{"formula": "BaBi2", "sg": "Fd-3m", "xc": "MACE-MPA-0 (machine-learned potential)", "elastic Debye temperature [K]": 78.38}
{"formula": "Hf3Ga3Al2", "sg": "Pmmm", "case": "on the lattice of Ti3Ga3Al2", "xc": "PBEsol", "elastic Debye temperature [K]": 406.7}
{"formula": "CsRb3Gd4O8", "sg": "R-3m", "xc": "r2SCAN", "elastic Debye temperature [K]": 333.4}
{"formula": "Cu3AsCl3", "sg": "Pm", "xc": "PBEsol", "elastic Debye temperature [K]": 222.8}